Calculated properties

- As-doped 4H-SiC (P6₃mc, 1.0×10²¹ cm⁻³, 2.08% of Si sites substituted), neutral impurity under periodic boundary conditions, cubic-like (k) site surrounded by 4 C, site-symmetry group 3m, cell held at the undoped r2SCAN lattice, without spin-orbit coupling: HSE06 on r2SCAN geometries (remark: this method missed its lab check; another form is close in energy, and other methods may prefer it) free-carrier optical mass for light polarised along c (rigid-band host, equal electron concentration) 0.616 mₑ, optical effective mass perpendicular to the c axis (undoped host, rigid bands, same electron concentration) 0.364 mₑ
- Ga-doped 4H-SiC (P6₃mc, 1.3×10²¹ cm⁻³, 2.78% of Si sites substituted), charge-neutral periodic doping, hexagonal site bonded to 4 carbon atoms, cell fixed to the undoped r2SCAN lattice, dopant site symmetry 3m, no spin-orbit interaction: r2SCAN (remark: the same calculation in HSE06 missed its lab check; another form is close in energy, and other methods may prefer it) hole optical effective mass along c from the rigid bands of the pristine host at equal carrier density 0.988 mₑ, optical effective mass perpendicular to the c axis of the undoped host in the rigid-band approximation at the same hole concentration 1.11 mₑ
- hydrogen-doped SnO2 (space group P42/mnm) with 2.08% of the oxygen substituted (1.1×10²¹ dopant atoms/cm³), periodically doped with neutral impurities, r2SCAN cell parameters from before doping, excluding SOC: HSE06 on r2SCAN geometries (remark: this method missed its lab check) free-carrier optical mass for light polarised along c (rigid-band host, equal electron concentration) 0.338 mₑ, optical effective mass perpendicular to the c axis (undoped host, rigid bands, same electron concentration) 0.416 mₑ
- Ta-substituted InGaZnO4 (R3m, 25% of the Ga sublattice, 3.1×10²¹ cm⁻³), Ga and Zn on separate crystal planes, periodically arranged neutral dopants, cell fixed to the undoped r2SCAN one, spin-orbit interaction omitted: TASK on r2SCAN geometries (remark: the same calculation in HSE06 missed its lab check) free-carrier optical mass for light polarised along c (rigid-band host, equal electron concentration) 1.07 mₑ, optical effective mass perpendicular to the c axis (undoped host, rigid bands, same electron concentration) 0.549 mₑ
- bromine-doped SnO2 (space group P42/mnm) with 3.12% of the oxygen substituted (1.7×10²¹ dopant atoms/cm³), periodic array of neutral dopants, at the undoped r2SCAN lattice, site symmetry m, no spin-orbit coupling: TASK on r2SCAN geometries (remark: the same calculation in HSE06 missed its lab check; another form is close in energy, and other methods may prefer it) free-carrier optical mass for light polarised along c (rigid-band host, equal electron concentration) 0.406 mₑ, optical effective mass perpendicular to the c axis (undoped host, rigid bands, same electron concentration) 0.490 mₑ
- Zr-substituted InGaZnO4 (R3m, 11.1% of the In sublattice, 1.4×10²¹ cm⁻³), Ga and Zn on separate crystal planes, periodically arranged neutral dopants, cell fixed to the undoped r2SCAN one, spin-orbit interaction omitted: TASK on r2SCAN geometries (remark: the same calculation in HSE06 missed its lab check) free-carrier optical mass for light polarised along c (rigid-band host, equal electron concentration) 0.557 mₑ, optical effective mass perpendicular to the c axis (undoped host, rigid bands, same electron concentration) 0.444 mₑ
- GaN (P63mc) with Sn on 1.39% of the Ga sites (6.1×10²⁰ cm⁻³), periodic array of neutral dopants, at the undoped r2SCAN lattice, no spin-orbit coupling: LAK on r2SCAN geometries (remark: the same calculation in HSE06 missed its lab check) free-carrier optical mass for light polarised along c (rigid-band host, equal electron concentration) 0.346 mₑ, optical effective mass perpendicular to the c axis (undoped host, rigid bands, same electron concentration) 0.388 mₑ
- Si3Ge (P-4m2) with Al on 0.694% of the Si sites (2.5×10²⁰ cm⁻³), ordered alloy, periodic array of neutral dopants, site beside 2 Si and 2 Ge, at the undoped r2SCAN lattice, site symmetry mm2, no spin-orbit coupling: r2SCAN (remark: the same calculation in HSE06 missed its lab check; another form is close in energy, and other methods may prefer it) hole optical effective mass along c from the rigid bands of the pristine host at equal carrier density 0.314 mₑ, optical effective mass perpendicular to the c axis of the undoped host in the rigid-band approximation at the same hole concentration 0.319 mₑ
- substitutionally doped 2H-WS2 (P63/mmc, P on S, site fraction 6.25%, N_P = 2.3×10²¹ cm⁻³), periodically doped bulk layered solid, neutral dopants, cell held at the pristine r2SCAN+rVV10 size and shape, no spin-orbit interaction: LAK on r2SCAN+rVV10 geometries (remark: the same calculation in HSE06 missed its lab check) hole optical effective mass along c from the rigid bands of the pristine host at equal carrier density 1.09 mₑ, optical effective mass perpendicular to the c axis of the undoped host in the rigid-band approximation at the same hole concentration 0.764 mₑ
- substitutionally doped 2H-MoSe2 (P63/mmc, As on Se, site fraction 6.25%, N_As = 2.0×10²¹ cm⁻³), periodically doped bulk layered solid, neutral dopants, cell held at the pristine r2SCAN+rVV10 size and shape, no spin-orbit interaction: LAK on r2SCAN+rVV10 geometries (remark: the same calculation in HSE06 missed its lab check) hole optical effective mass along c from the rigid bands of the pristine host at equal carrier density 1.57 mₑ, optical effective mass perpendicular to the c axis of the undoped host in the rigid-band approximation at the same hole concentration 0.903 mₑ
- 4H-SiC (P63mc) with Ga on 0.781% of the Si sites (3.8×10²⁰ cm⁻³), periodic array of neutral dopants, site beside 4 C (hexagonal), at the undoped r2SCAN lattice, site symmetry 3m, no spin-orbit coupling: TASK on r2SCAN geometries (remark: the same calculation in HSE06 missed its lab check; another form is close in energy, and other methods may prefer it) hole optical effective mass along c from the rigid bands of the pristine host at equal carrier density 1.13 mₑ, optical effective mass perpendicular to the c axis of the undoped host in the rigid-band approximation at the same hole concentration 1.14 mₑ
- InGaZnO4 (space group R3m) with 6.25% Sn substitution on the Ga sublattice (7.7×10²⁰ cm⁻³), Ga and Zn on separate crystal planes, periodically arranged neutral dopants, cell fixed to the undoped r2SCAN one, spin-orbit interaction omitted: TASK on r2SCAN geometries (remark: the same calculation in HSE06 missed its lab check) free-carrier optical mass for light polarised along c (rigid-band host, equal electron concentration) 0.414 mₑ, optical effective mass perpendicular to the c axis (undoped host, rigid bands, same electron concentration) 0.396 mₑ
- H-substituted InGaZnO4 (R3m, 6.25% of the O sublattice, 3.1×10²¹ cm⁻³), crystal with Ga and Zn in separate layers, periodic array of neutral dopants, site beside 1 Ga and 3 Zn, at the undoped r2SCAN lattice, no spin-orbit coupling: r2SCAN (remark: the same calculation in HSE06 missed its lab check) free-carrier optical mass for light polarised along c (rigid-band host, equal electron concentration) 1.01 mₑ, optical effective mass perpendicular to the c axis (undoped host, rigid bands, same electron concentration) 0.561 mₑ
- tantalum-doped SnO2 (space group P42/mnm) with 4.17% of the tin substituted (1.1×10²¹ dopant atoms/cm³), periodically doped with neutral impurities, r2SCAN cell parameters from before doping, excluding SOC: r2SCAN (remark: the same calculation in HSE06 missed its lab check) free-carrier optical mass for light polarised along c (rigid-band host, equal electron concentration) 0.356 mₑ, optical effective mass perpendicular to the c axis (undoped host, rigid bands, same electron concentration) 0.435 mₑ
- heavily fluorine-doped SnO2 (P42/mnm) with 1.04% oxygen-site substitution (5.7×10²⁰ cm⁻³), periodically doped with neutral impurities, r2SCAN cell parameters from before doping, excluding SOC: TASK on r2SCAN geometries (remark: the same calculation in HSE06 missed its lab check) free-carrier optical mass for light polarised along c (rigid-band host, equal electron concentration) 0.317 mₑ, optical effective mass perpendicular to the c axis (undoped host, rigid bands, same electron concentration) 0.383 mₑ
- Si3Ge (P-4m2) with a substitutional In concentration of 7.5×10²⁰/cm³ (6.25% of Ge lattice sites), long-range-ordered alloy, regularly spaced neutral dopants, constrained to the pristine r2SCAN cell, no SO coupling: r2SCAN (remark: the same calculation in HSE06 missed its lab check) hole optical effective mass along c from the rigid bands of the pristine host at equal carrier density 0.343 mₑ, optical effective mass perpendicular to the c axis of the undoped host in the rigid-band approximation at the same hole concentration 0.344 mₑ
- substitutionally doped 2H-WS2 (P63/mmc, Cl on S, site fraction 6.25%, N_Cl = 2.3×10²¹ cm⁻³), periodically doped bulk layered solid, neutral dopants, cell held at the pristine r2SCAN+rVV10 size and shape, no spin-orbit interaction: LAK on r2SCAN+rVV10 geometries (remark: the same calculation in HSE06 missed its lab check; dopant states pin the Fermi level, so the carrier count is an estimate) free-carrier optical mass for light polarised along c (rigid-band host, equal electron concentration) 0.732 mₑ, optical effective mass perpendicular to the c axis (undoped host, rigid bands, same electron concentration) 0.593 mₑ
- Sb-doped 4H-SiC (P6₃mc, 3.0×10²¹ cm⁻³, 6.25% of Si sites substituted), neutral impurity under periodic boundary conditions, cubic-like (k) site surrounded by 4 C, site-symmetry group 3m, cell held at the undoped r2SCAN lattice, without spin-orbit coupling: LAK on r2SCAN geometries (remark: the same calculation in HSE06 missed its lab check; another form is close in energy, and other methods may prefer it) free-carrier optical mass for light polarised along c (rigid-band host, equal electron concentration) 1.39 mₑ, optical effective mass perpendicular to the c axis (undoped host, rigid bands, same electron concentration) 0.398 mₑ
- Sb-doped 4H-SiC (P6₃mc, 1.3×10²¹ cm⁻³, 2.78% of C sites substituted), charge-neutral periodic doping, hexagonal site bonded to 4 silicon atoms, cell fixed to the undoped r2SCAN lattice, dopant site symmetry 3m, no spin-orbit interaction: r2SCAN (remark: the same calculation in HSE06 missed its lab check; another form is close in energy, and other methods may prefer it) free-carrier optical mass for light polarised along c (rigid-band host, equal electron concentration) 0.694 mₑ, optical effective mass perpendicular to the c axis (undoped host, rigid bands, same electron concentration) 0.376 mₑ
- ZnO (P63mc) with Sc on 2.78% of the Zn sites (1.2×10²¹ cm⁻³), periodic array of neutral dopants, at the undoped r2SCAN lattice, no spin-orbit coupling: LAK on r2SCAN geometries (remark: the same calculation in HSE06 missed its lab check) free-carrier optical mass for light polarised along c (rigid-band host, equal electron concentration) 0.458 mₑ, optical effective mass perpendicular to the c axis (undoped host, rigid bands, same electron concentration) 0.475 mₑ
- W-substituted InGaZnO4 (R3m, 11.1% of the Zn sublattice, 1.4×10²¹ cm⁻³), host crystal with unmixed Ga and Zn layers at its undoped r2SCAN lattice constants, regularly spaced neutral dopants on sites with mirror symmetry only, without spin-orbit effects: HSE06 on r2SCAN geometries (remark: this method missed its lab check) free-carrier optical mass for light polarised along c (rigid-band host, equal electron concentration) 1.05 mₑ, optical effective mass perpendicular to the c axis (undoped host, rigid bands, same electron concentration) 0.514 mₑ
- 2H-WSe2 (P63/mmc) with As on 1.56% of the Se sites (5.0×10²⁰ cm⁻³), bulk layered crystal, periodic array of neutral dopants, at the undoped r2SCAN+rVV10 lattice, no spin-orbit coupling: TASK on r2SCAN+rVV10 geometries (remark: the same calculation in HSE06 missed its lab check) hole optical effective mass along c from the rigid bands of the pristine host at equal carrier density 1.17 mₑ, optical effective mass perpendicular to the c axis of the undoped host in the rigid-band approximation at the same hole concentration 0.732 mₑ
- substitutionally doped 2H-MoTe2 (P63/mmc, Ta on Mo, site fraction 12.5%, N_Ta = 1.6×10²¹ cm⁻³), periodically doped bulk layered solid, neutral dopants, cell held at the pristine r2SCAN+rVV10 size and shape, no spin-orbit interaction: r2SCAN on r2SCAN+rVV10 geometries (remark: the same calculation in HSE06 missed its lab check) hole optical effective mass along c from the rigid bands of the pristine host at equal carrier density 2.82 mₑ, optical effective mass perpendicular to the c axis of the undoped host in the rigid-band approximation at the same hole concentration 1.14 mₑ
- 2H-MoSe2 (P63/mmc) with Ta on 12.5% of the Mo sites (2.0×10²¹ cm⁻³), bulk layered crystal, periodic array of neutral dopants, at the undoped r2SCAN+rVV10 lattice, no spin-orbit coupling: TASK on r2SCAN+rVV10 geometries (remark: the same calculation in HSE06 missed its lab check) hole optical effective mass along c from the rigid bands of the pristine host at equal carrier density 1.59 mₑ, optical effective mass perpendicular to the c axis of the undoped host in the rigid-band approximation at the same hole concentration 0.857 mₑ
- Ta-substituted InGaZnO4 (R3m, 25% of the In sublattice, 3.1×10²¹ cm⁻³), Ga and Zn on separate crystal planes, periodically arranged neutral dopants, cell fixed to the undoped r2SCAN one, spin-orbit interaction omitted: HSE06 on r2SCAN geometries (remark: this method missed its lab check) free-carrier optical mass for light polarised along c (rigid-band host, equal electron concentration) 1.05 mₑ, optical effective mass perpendicular to the c axis (undoped host, rigid bands, same electron concentration) 0.532 mₑ
- Mo-site-doped 2H-MoSe2 (P63/mmc) with an atomic ratio V/(Mo + V) of 3.12% (5.0×10²⁰ cm⁻³), periodically doped bulk layered solid, neutral dopants, cell held at the pristine r2SCAN+rVV10 size and shape, no spin-orbit interaction: TASK on r2SCAN+rVV10 geometries (remark: the same calculation in HSE06 missed its lab check) hole optical effective mass along c from the rigid bands of the pristine host at equal carrier density 1.30 mₑ, optical effective mass perpendicular to the c axis of the undoped host in the rigid-band approximation at the same hole concentration 0.833 mₑ
- ZnO (P63mc) at a doping level of 1.2×10²¹ cm⁻³ (2.78% substitution of O by H), regular array of uncharged dopant atoms, r2SCAN-optimized cell of the undoped host, site point group 3m, spin-orbit effects omitted: LAK on r2SCAN geometries (remark: the same calculation in HSE06 missed its lab check; another form is close in energy, and other methods may prefer it) free-carrier optical mass for light polarised along c (rigid-band host, equal electron concentration) 0.458 mₑ, optical effective mass perpendicular to the c axis (undoped host, rigid bands, same electron concentration) 0.475 mₑ
- ZnO (P63mc) at a doping level of 2.6×10²¹ cm⁻³ (6.25% substitution of Zn by Ti), periodically doped with neutral impurities, r2SCAN cell parameters from before doping, excluding SOC: HSE06 on r2SCAN geometries (remark: this method missed its lab check) free-carrier optical mass for light polarised along c (rigid-band host, equal electron concentration) 0.538 mₑ, optical effective mass perpendicular to the c axis (undoped host, rigid bands, same electron concentration) 0.557 mₑ
- hexagonal 2H-WS2 (P63/mmc) with S sites 2.08% occupied by P (7.7×10²⁰ dopants/cm³), periodically doped bulk layered solid, neutral dopants, cell held at the pristine r2SCAN+rVV10 size and shape, no spin-orbit interaction: LAK on r2SCAN+rVV10 geometries (remark: the same calculation in HSE06 missed its lab check) hole optical effective mass along c from the rigid bands of the pristine host at equal carrier density 0.933 mₑ, optical effective mass perpendicular to the c axis of the undoped host in the rigid-band approximation at the same hole concentration 0.716 mₑ
- InGaZnO4 (space group R3m) with 6.25% Si substitution on the Zn sublattice (7.7×10²⁰ cm⁻³), host crystal with unmixed Ga and Zn layers at its undoped r2SCAN lattice constants, regularly spaced neutral dopants on sites with mirror symmetry only, without spin-orbit effects: r2SCAN (remark: the same calculation in HSE06 missed its lab check) free-carrier optical mass for light polarised along c (rigid-band host, equal electron concentration) 0.606 mₑ, optical effective mass perpendicular to the c axis (undoped host, rigid bands, same electron concentration) 0.458 mₑ
- GaN (P63mc) with Si on 2.78% of the Ga sites (1.2×10²¹ cm⁻³), periodic array of neutral dopants, at the undoped r2SCAN lattice, no spin-orbit coupling: TASK on r2SCAN geometries (remark: the same calculation in HSE06 missed its lab check) free-carrier optical mass for light polarised along c (rigid-band host, equal electron concentration) 0.409 mₑ, optical effective mass perpendicular to the c axis (undoped host, rigid bands, same electron concentration) 0.465 mₑ
- Ce-substituted InGaZnO4 (R3m, 25% of the In sublattice, 3.1×10²¹ cm⁻³), Ga and Zn on separate crystal planes, periodically arranged neutral dopants, cell fixed to the undoped r2SCAN one, spin-orbit interaction omitted: LAK on r2SCAN geometries (remark: the same calculation in HSE06 missed its lab check; dopant states pin the Fermi level, so the carrier count is an estimate) free-carrier optical mass for light polarised along c (rigid-band host, equal electron concentration) 0.341 mₑ, optical effective mass perpendicular to the c axis (undoped host, rigid bands, same electron concentration) 0.339 mₑ